Computed values

At the MACE-MPA-0 (machine-learned potential) level, V_Pt[0] in trigonal PtPd2Te6 in P-3m1, no. 164 (36-atom simulation cell, with respect to the elemental phases) shows an energy of formation of 1.78 eV.

According to r2SCAN, a neutral Si vacancy (next to 6 Ru and 3 Zr) in ZrRuSi in Cc (36-atom cell, from the pure elements) has an energy of formation of 3.10 eV.

According to r2SCAN, V_Ru[0] (8-fold site) in tetragonal Nb2Ru3Al in P4/mmm, no. 123 (24-atom simulation cell, with respect to the elemental phases) has an energy of formation of 1.26 eV.

At the BLYP level, V_Ag[0] (site 1 of 7) in orthorhombic AuAg14Bi in Amm2, no. 38 (32-atom simulation cell, with respect to the elemental phases) (remark: doubtful: it includes the strain energy of another functional's geometry) shows an energy of formation of 0.18 eV.

According to r2SCAN, a neutral C vacancy (next to 6 Mo) in CrMo3C2N2 in P3m1 (32-atom cell, from the pure elements) has an energy of formation of 1.82 eV.

At the BEEF-vdW level, a neutral Ni vacancy (site 3 of 5) in MnNi14As in P4/mmm (32-atom cell, from the pure elements) (remark: doubtful: it includes the strain energy of another functional's geometry) shows an energy of formation of 1.43 eV.

According to vdW-DF2, V_Ni[0] in cubic LiScNiSi in F-43m, no. 216 (32-atom simulation cell, with respect to the elemental phases) has an energy of formation of 1.63 eV.

At the LDA level, Au_Pd[0] (site 2 of 3) in monoclinic Pd5AuAl6 in P2/m, no. 10 (24-atom simulation cell, with respect to the elemental phases) (remark: doubtful: it includes the strain energy of another functional's geometry) shows an energy of formation of 0.92 eV.

According to PBEsol, a neutral Sn-on-Ge antisite (site 1 of 2) in Sn3Ge2Si3 in Pmm2 (32-atom cell, from the pure elements) has an energy of formation of 0.06 eV.

According to HSE06, B_i[0] in hexagonal Ta4Co3 in P6/mmm, no. 191 (in the cobalt-rich limit, using a cell of 28 atoms) (remark: doubtful: it includes the strain energy of another functional's geometry) has an energy of formation of -0.18 eV.

At the r2SCAN level, a neutral K interstitial in KInO2 in R-3m (28-atom cell, from the pure elements) shows an energy of formation of 4.67 eV.

According to MACE-MPA-0 (machine-learned potential), a neutral Rh vacancy in RhPd7 in Fm-3m (32-atom cell, Rh-rich) has an energy of formation of 1.00 eV.

At the r2SCAN level, Zr_Hf[0] in monoclinic HfZrGe2O8 in Pm, no. 6 (48-atom simulation cell, with respect to the elemental phases) (remark: doubtful: the cell isn't fully relaxed) shows an energy of formation of 0.30 eV.

According to r2SCAN, Zr_Sn[0] (site 1 of 4) in hexagonal ZrMn6AlSn5 in P-6m2, no. 187 (39-atom simulation cell, with respect to the elemental phases) (remark: doubtful: it includes the strain energy of another functional's geometry) has an energy of formation of -0.31 eV.

According to PBEsol, V_Au[0] in rhombohedral AuSn2Sb in R3m, no. 160 (28-atom simulation cell, with respect to the elemental phases) (remark: doubtful) has an energy of formation of 0.67 eV.

According to optB88-vdW, V_Se[0] in rhombohedral LaYGeSe in R3m, no. 160 (28-atom simulation cell, with respect to the elemental phases) has an energy of formation of 4.78 eV.

At the r2SCAN level, C_i[0] in trigonal VTaC2 in P3, no. 143 (36-atom simulation cell, with respect to the elemental phases) shows an energy of formation of -0.27 eV.

At the HSE06 level, V_N[0] (site 2 of 8) in triclinic HfTa2Nb5N8 in P1, no. 1 (32-atom simulation cell, with respect to the elemental phases) (remark: doubtful: it includes the strain energy of another functional's geometry) shows an energy of formation of 2.82 eV.

At the vdW-DF2 level, V_Ga[0] (site 3 of 4) in triclinic Ga7Al3 in P-1, no. 2 (in the gallium-rich limit, using a cell of 30 atoms) (remark: doubtful: it includes the strain energy of another functional's geometry) shows an energy of formation of -0.95 eV.

According to r2SCAN, V_N[0] (site 1 of 3) in orthorhombic HfZr3N2 in Cmmm, no. 65 (24-atom simulation cell, with respect to the elemental phases) has an energy of formation of 4.44 eV.

According to PBEsol, Ir_Ti[0] in orthorhombic TiIr5 in Cmmm, no. 65 (in the iridium-rich limit, using a cell of 36 atoms) (remark: doubtful) has an energy of formation of 0.27 eV.

At the r2SCAN level, the neutral vanadium self-interstitial in rhombohedral Ag3VS3Se in R3m, no. 160 (32-atom simulation cell, with respect to the elemental phases) (remark: doubtful: it includes the strain energy of another functional's geometry) shows an energy of formation of 0.53 eV.

At the PET-OMat-S (machine-learned potential) level, V_Se[0] (site 2 of 3) in orthorhombic Pb4Sn2S3Se3 in Pmm2, no. 25 (24-atom simulation cell, with respect to the elemental phases) shows an energy of formation of 2.14 eV.

At the r²SCAN+rVV10 level, V_Tl[0] in cubic LiTl2FeF6 in Fm-3m, no. 225 (40-atom simulation cell, with respect to the elemental phases) shows an energy of formation of 3.37 eV.

At the MS1 level, V_F[0] in tetragonal Ba2F2BrI in P4mm, no. 99 (24-atom simulation cell, with respect to the elemental phases) (remark: doubtful: it includes the strain energy of another functional's geometry) shows an energy of formation of 6.19 eV.

At the PET-OMAD-S (machine-learned potential) level, a neutral Ir vacancy (site 4 of 4) in V2Ir9Cu in P4/mmm (48-atom cell, from the pure elements) shows an energy of formation of 2.28 eV.

According to r²SCAN+D3(BJ)-ATM+SOC, Sr_In[0] (site 3 of 4) in tetragonal SrMg2In9 in P4/mmm, no. 123 (24-atom simulation cell, with respect to the elemental phases) has an energy of formation of -0.54 eV.

According to PBEsol, a neutral Cd vacancy (site 4 of 4) in Cd4ZnSe2Te3 in Imm2 (30-atom cell, from the pure elements) has an energy of formation of 2.75 eV.

At the PET-OMAD-S (machine-learned potential) level, V_P[0] (next to 3 Hf and 6 Ti) in trigonal HfTiP in P31m, no. 157 (27-atom simulation cell, with respect to the elemental phases) shows an energy of formation of 4.71 eV.

According to PET-OMat-S (machine-learned potential), V_C[0] (site 1 of 2) in rhombohedral Ti5C4O in R-3m, no. 166 (40-atom simulation cell, with respect to the elemental phases) has an energy of formation of 1.59 eV.

At the r²SCAN+SOC level, Pt_i[0] in rhombohedral Pt4CuSe8 in R-3m, no. 166 (26-atom simulation cell, with respect to the elemental phases) (remark: doubtful: it includes the strain energy of another functional's geometry) shows an energy of formation of 0.83 eV.

At the LDA level, Ta_Ge[0] (site 1 of 2) in orthorhombic TaTi3Si2Ge2 in Pmm2, no. 25 (32-atom simulation cell, with respect to the elemental phases) (remark: doubtful: it includes the strain energy of another functional's geometry) shows an energy of formation of 0.97 eV.